Compound; Symmetry; Case; Functional; Result
SrNi2P2; I4/mmm, No. 139; -; r2SCAN meta-GGA; "orientation-averaged linear expansion coefficient α(300 K) 13.2 ppm/K; α_L (full QHA, 300 K) 14.3 ppm/K; mode-averaged Grüneisen parameter ⟨γ⟩ at T = 300 K 1.31; thermal pressure coefficient at 300 K 3.0 MPa/K; zero-point volume expansion 0.51 % of volume; V(300 K) 17.01 Å³/atom"
FeSbSe; P2_1/c, No. 14; -; r2SCAN meta-GGA; "closest Fe–Se contact distance 2.32 Å; closest Fe–Sb contact distance 2.56 Å"
Mg2Al3CrS8; R-3m, No. 166; -; r2SCAN meta-GGA; formation enthalpy -1.4 eV atom⁻¹
TaMo3; Immm, No. 71; -; r2SCAN meta-GGA; phonon energy at 50% accumulation of the 77 K electrical resistivity 21 meV
Zn2Ga2O5; R3m; holes; HSE06+SOC; "Seebeck coefficient S at T = 300 K and doping concentration 1e+18 cm⁻³ 719 uV/K; Seebeck coefficient S at T = 300 K and doping concentration 1e+19 cm⁻³ 521 uV/K; Seebeck coefficient S at T = 300 K and doping concentration 1e+20 cm⁻³ 324 uV/K; Seebeck coefficient S at T = 300 K and doping concentration 1e+21 cm⁻³ 131 uV/K"
ScMn2Ga5; I4/mmm, No. 139; 2p core orbital of gallium, reference: gallium, in space group 64; r2SCAN meta-GGA; "core-electron binding energy (CEBE) measured from the Fermi level 1116.30 eV; ΔBE -0.10 eV; initial-state component of the XPS chemical shift -0.11 eV; final-state contribution to the CLS 0.02 eV"
Dy2Cu(SO4)2(TeO3)2; P-1; at 600 K; r2SCAN meta-GGA; "single-grain lattice thermal conductivity κ_l (a axis, 100 nm grain) 1.4 W/m·K; lattice contribution to the thermal conductivity along b within one grain of size 100 nm 0.99 W/m·K; lattice contribution to the thermal conductivity along c within one grain of size 100 nm 1.1 W/m·K"
3R-gallium monoselenide; -; -; r2SCAN+SOC; undoped conductivity σ along lattice vector a divided by scattering time τ at 900 K 0.00087 ×10¹⁸ per Ω m s